* Al3O4F (Cc): r2SCAN+rVV10 net magnetic moment μ 0.0 μB per atom
* tetragonal Cu2InGaTe4 (I-4, No. 82): r2SCAN incompressibility 52 GPa
* Ba2CeZrO6 (C2/m): r2SCAN+U ΔHf -3.6 eV atom⁻¹
* orthorhombic Ac3Pd4Bi (Pmmm, No. 47): r2SCAN density of states at the Fermi energy 0.49 per eV per atom